compound  space group  case  theory  remark  result
Ba2RuRhGe2  No. 115  -  DFT-r2SCAN  -  density of states within about 0.4 eV of the Fermi level 0.599 states/eV per atom
Pt3Pd3Ge2Si  No. 143  neutral Ge vacancy (3-fold site), 27-site supercell  DFT-HSE06  -  density of states within about 0.4 eV of the Fermi level 0.268 states/eV per atom
Zr4AsN2S  No. 187  neutral Zr vacancy (site 1 of 2), 32-site supercell  BEEF-vdW  -  density of states within about 0.4 eV of the Fermi level 0.292 states/eV per atom
Li4Ba3Bi4  No. 12  neutral interstitial Li, 33-site supercell  r²SCAN+SOC  -  density of states within about 0.4 eV of the Fermi level 0.125 states/eV per atom
Fe2Co2PtNi3  No. 25  neutral O interstitial, 32-site supercell  DFT-PBEsol  -  density of states within about 0.4 eV of the Fermi level 0.885 states/eV per atom; spin polarisation near the Fermi level -40.64 %; net spin moment of the cell 44.55 μB; largest spin moment on one atom 2.872 μB
monoclinic BaBiO3  No. 12  Ag substituting for Bi (site 1 of 2), 1-in-6 replacement  DFT-r2SCAN  -  density of states within about 0.4 eV of the Fermi level 0.102 states/eV per atom
Ti6IrGe2  No. 189  neutral Ge vacancy, 27-site supercell  MGGAC  -  density of states within about 0.4 eV of the Fermi level 1.054 states/eV per atom
Ti5Si3  No. 193  Ag substituting for Ti (8-fold site), 1-in-30 replacement  DFT-PBEsol  -  density of states within about 0.4 eV of the Fermi level 0.720 states/eV per atom
Sn6GeSi3  R3m  neutral Sn-on-Si antisite (next to 1 Ge and 3 Si), 30-atom cell  vdW-DF2  doubtful  density of states within about 0.4 eV of the Fermi level 0.129 states/eV per atom
Nb2W2S5Se3  No. 1  -  vdW-DF  -  density of states within about 0.4 eV of the Fermi level 0.384 states/eV per atom
La5P4Sb  No. 12  neutral La vacancy (next to 6 P), 30-site supercell  r²SCAN+SOC  -  density of states within about 0.4 eV of the Fermi level 0.510 states/eV per atom
NiPd3Cu2Sn2  No. 47  -  DFT-r2SCAN  -  density of states within about 0.4 eV of the Fermi level 0.470 states/eV per atom; energy of mixing from Pd2CuSn and Ni2CuSn in the Pmmm structure 12.94 meV/atom